Calculated properties

Crystal & System & Functional & Distance from the Cu atom to its nearest neighbour, S (charge -3) [Å] & Displacement of the Cu atom from the lattice site (charge -3) [Å] \\
\hline
CdI2-type HfS$_{2}$ & point defect Cu$_\text{Hf}$ & DFT-HSE06 & 2.29 & 0.77 \\